According to HSE06, the point defect W_Ga in gallium monoarsenide (charge +1, spin 1, about Td symmetry, nucleus: As with 1 W at 2.46 Å and 3 Ga at 2.49 Å, 2.46 Å from the atom with the most spin, mean of 4 alike) has a ⁷⁵As NQCC of -47.1 MHz, a ηQ of 0.00, a Voronoi spin population of the atom of -0.008 electrons, a net s-electron spin within the atom's projector augmented-wave sphere of -0.004 electrons, a p-orbital spin population in the atom's PAW sphere of -0.037 electrons and an atomic d spin population ρd (PAW sphere) of 0.010 electrons.